Calculated properties

r2SCAN+rVV10 predicts that Fe substituting for Ti in ZrTiSeTe3 (space group Pm) (25% Fe) has a density of states within about 0.4 eV of the Fermi energy of 0.360 states/eV per atom, a spin polarization ratio near the Fermi energy of 1.94 %, a total magnetic moment per cell of 4.5 μB and a maximum spin magnetic moment on a single atom of 3.582 μB.
BEEF-vdW gives Cu<sub>Ga</sub> in zinc blende gallium antimonide (space group F-43m, no. 216) (1/16 substitution) a computed energy of the lowest unoccupied state relative to the highest occupied state of 0.000 eV.
DFT-LDA gives the (10-10) surface of Ti6In2O (space group P-3m1) (5.1 Å film) a work function of 4.3 eV.
SevenNet-l3i5 (machine-learned potential) gives Mg5Ga4Al4 (space group I4/m) a K<sub>0</sub> of 50 GPa.
TM predicts that the (110) surface of nickel monoboride (NiB) (space group I4<sub>1</sub>/amd, no. 141) (slab thickness = 4.1 Å) has a work function of 5.3 eV.
r2SCAN meta-GGA predicts that PbSnSTe (space group P-1, no. 2) has a lattice constant a of 4.370 Å, a lattice constant b of 7.525 Å and a length of lattice vector c of 7.580 Å.
HSE12 gives Mg<sub>Ag</sub><sup>0</sup> in Mg-Y-Ag-Zn compound Mg<sub>3</sub>Y<sub>3</sub>Ag<sub>2</sub>Zn (space group P31m, no. 157) (27-atom simulation cell) a density of states within about 0.4 eV of the Fermi energy of 0.535 states/eV per atom.
DFT (PBEsol) predicts that H<sub>i</sub><sup>0</sup> in Hf<sub>3</sub>VC<sub>2</sub>As<sub>2</sub> (space group P3m1, no. 156) (32-atom simulation cell) has a density of states within about 0.4 eV of the Fermi energy of 0.384 states/eV per atom.
r2SCAN meta-GGA gives Te<sub>Ta</sub> in trirutile nickel tantalate (1/8 substitution) (remark: doubtful) a ΔE<sub>sub</sub> of 8.1 eV.
DFT (PBEsol) predicts that Pb<sub>Ge</sub> in CaB<sub>2</sub>GeO<sub>6</sub> (space group R-3, no. 148) (1/4 substitution) has a ΔE<sub>sub</sub> of 3.1 eV.
HSE06 hybrid DFT predicts that Cr<sub>Al</sub> (6-fold site) in delta-Pd<sub>2</sub>Al<sub>3</sub> (1/27 substitution) has a density of states within about 0.4 eV of the Fermi energy of 0.220 states/eV per atom, a spin polarization ratio near the Fermi energy of 7.04 %, a total magnetic moment per cell of 4.48 μB and a maximum spin magnetic moment on a single atom of 3.919 μB.
r2SCAN-L predicts that H<sub>i</sub><sup>0</sup> in yttrium scandium niobium germanide (YScNb<sub>2</sub>Ge<sub>2</sub>) (space group P4mm, no. 99) (24-atom simulation cell, with respect to the elemental phases) (remark: doubtful: it includes the strain energy of another functional's geometry) has a formation energy E<sub>f</sub> of -0.8 eV.
r2SCAN+rVV10 predicts that a freestanding sheet of calcium manganese iodide (Ca<sub>2</sub>MnI<sub>6</sub>) has a maximum spin magnetic moment on a single atom of 4.656 μB.
r2SCAN meta-GGA gives the (010) surface of SrLaAgSTe2 (space group Cmcm) (7.2 Å film) an ionization potential of 4.3 eV.
r2SCAN+rVV10 predicts that v<sub>O</sub><sup>0</sup> (site 4 of 4) in lead hafnium titanium oxide (Pb<sub>2</sub>HfTiO<sub>6</sub>) (space group Cm, no. 8) (30-atom simulation cell, with respect to the elemental phases) has a formation energy E<sub>f</sub> of 5.6 eV.
PBEsol+SOC predicts that a thin (001)-oriented layer of magnesium tantalum germanide (MgTaGe) (~14 Å thick, indexed on the ordered crystal's axes) has a density of states within about 0.2 eV of the Fermi energy of 0.571 states/eV per atom.